When Fe1 Nd2 O4 [I4/mmm, No. 139] is calculated with DFT (PBE), the net magnetic moment μ is 1.36 Bohr magnetons per atom.
When O4 Se1 V1 [P2$_1$/c, No. 14] (spins alternating (010) planes) is calculated with AM05+U, the net magnetic moment μ is 0.00 Bohr magnetons per atom.
We ran DFT (PBEsol) on copper(I) chromite [C2/m, No. 12] (at 20 GPa) and found that its net magnetic moment μ is 0.00 Bohr magnetons per atom.
We ran vdW-DF-cx on Co1 Cu1 Fe1 Pd1 [Pmmm, No. 47] and found that its net magnetic moment μ is 1.22 Bohr magnetons per atom.
When C2 Er1 V1 [R$\bar{3}$m, No. 166] (on the lattice of ErNbC2) is calculated with DFT (PBEsol), the net magnetic moment μ is 0.68 Bohr magnetons per atom.
We ran DFT (PBEsol) on Fe1 Ni1 [C2/m, No. 12] (+0.75% biaxial strain in the (100) plane) and found that its net magnetic moment μ is 1.64 Bohr magnetons per atom. Experimentally, unstrained Fe0.5Ni0.5 (alloy, Fm-3m) has a saturation moment per atom of 1.56 μB (single crystal, 300 K, disordered, volume magnetization).
When Cu3 O16 V8 Zn1 [C2, No. 5] is calculated with PBE+U, the net magnetic moment μ is 0.04 Bohr magnetons per atom.
We ran DFT (PBE) on Co3 Fe1 [Pm$\bar{3}$m, No. 221] and found that its net magnetic moment μ is 1.84 Bohr magnetons per atom.
We ran DFT (PBE) on Cu2 Fe1 Sn1 [Amm2, No. 38] (at 6 GPa) and found that its net magnetic moment μ is 0.54 Bohr magnetons per atom.
We ran DFT (PBEsol) on La1 Mn2 O6 Y1 [P$\bar{3}$m1, No. 164] and found that its net magnetic moment μ is 0.80 Bohr magnetons per atom.
We ran DFT-LDA on CdMnSe2 [Pm] (+3% biaxial strain in the (100) plane, other dimensions held) and found that its net magnetic moment μ is 0.00 Bohr magnetons per atom.
When Co1 Pt1 [Pmma, No. 51] is calculated with rSCAN, the net magnetic moment μ is 1.25 Bohr magnetons per atom. When Co1 Pt1 (L1_0, P4/mmm) is measured, the saturation moment per atom is 0.95 μB (sample only partially ordered, neutron diffraction).
When V4Mn2Fe3O18 [P-1] is calculated with DFT (r2SCAN), the net magnetic moment μ is 0.07 Bohr magnetons per atom.
When rutile VO2 [P42/mnm] (-2.4% biaxial strain in the (001) plane) is calculated with revTPSS, the net magnetic moment μ is 0.33 Bohr magnetons per atom.
We ran r²SCAN+rVV10 on Co1 W5 [Cmmm, No. 65] (at 7.5 GPa) and found that its net magnetic moment μ is 0.38 Bohr magnetons per atom.
We ran DFT-LDA on Cl2 Co1 F2 Fe1 [Cmmm, No. 65] and found that its net magnetic moment μ is 0.24 Bohr magnetons per atom.